DFT results

We ran HSE06 on Ti on the Hf site in polar orthorhombic hafnium oxide (No. 29) (charge +2, spin 1, about C1 symmetry, nucleus: Hf with 7 O at 2.09 to 2.21 Å, 2.17 Å from the atom with the most spin) (remark: a lower, rearranged state exists; the electron may be partly the host's own) and found that its net spin on the atom (in its Voronoi cell) is -0.011 electrons, its net s spin on the atom (in its PAW sphere) is -0.001 electrons, its net p spin on the atom (in its PAW sphere) is -0.001 electrons and its net d spin on the atom (in its PAW sphere) is -0.011 electrons.
We ran HSE06 ΔSCF on r2SCAN+rVV10 geometries on a Hf atom (bonded to 4 O, and to O of the surface) of intact adsorbed Hf(OEt)4 on amorphous SiO₂ surface with OH at an areal density of 4.1 nm⁻² (θ = 0.34 nm⁻²) (remark: its lab check passed, but had no case like this; one small patch, and a learned potential made the glass; the surface is metastable, as it has a lower form; its calibration, in a metal, may not carry over; at best metastable, as a reacted form is lower; less sure for a transition metal in a compound) and found that its core-level Hf 4f7/2 binding energy (from the vacuum level of the adsorbate-free surface, calibrated to one measured line) is 21.74 eV.
When the O recoil in IGZO (layered Ga/Zn-ordered phase, axes b < a < c, first shell 1 Ga and 3 In, N = 182, 0 K, initial velocity along [1 -0.25 -0.31], 65° from the nearest neighbour bond, O atom 4.5 Å along the track at 0.7 Å impact parameter) is calculated with r2SCAN molecular dynamics (remark: may be off, as a trajectory didn't conserve energy well), the farthest excursion of the struck atom (after a recoil of 13.1 eV) is 3.95 Å.
When the etch step *Al + *OH + HCl(g) + H2O(g) → *Al-Cl + H2O(g) + H2O(g) (HCl turning OH into H2O, with H2O as the proton's relay) on hydroxylated α-Al₂O₃(11̄02) with 4.1 μ1-OH and 4.1 μ-OH per nm² (supercell cross-section 1.22 nm²) is calculated with HSE06-D3(BJ)//r2SCAN+rVV10 (remark: not checked against measurements), the co-adsorption energy of both molecules before reaction (negative if bound) is -2.46 eV and the reaction energy (from the separated reactants to the separated products, at the best site found) is -0.46 eV.
We ran HSE06 on Si on the Zr site in monoclinic zirconia (No. 14) (neutral, Si relaxed off-center) and found that its distance from Si to O (the nearest O among the neighbors of Si and of its starting site) is 1.64 Å, its stretching force constant between Si and O (the nearest O among the neighbors of Si and of its starting site) is 20.0 eV/Å², its distance from Si to O (the 2nd nearest O among the neighbors of Si and of its starting site) is 1.65 Å, its stretching force constant between Si and O (the 2nd nearest O among the neighbors of Si and of its starting site) is 18.7 eV/Å², its distance from Si to O (the 3rd nearest O among the neighbors of Si and of its starting site) is 1.68 Å and its stretching force constant between Si and O (the 3rd nearest O among the neighbors of Si and of its starting site) is 14.5 eV/Å².